Within r²SCAN, a neutral vacancy on the Y sublattice (site 2 of 3) in Y5S6 (yttrium sulfide) (C2/m, no. 12) (33-atom host supercell) is found to have a density of states within about 0.4 eV of the Fermi energy of 0.294 states/eV per atom.
a (11-20)-oriented intermetallic Mg2LaZn2Sn2 surface (R-3m, no. 166) (film 4.7 angstroms in thickness) was studied in r²SCAN, where its specific surface energy equals 0.67 J m-2.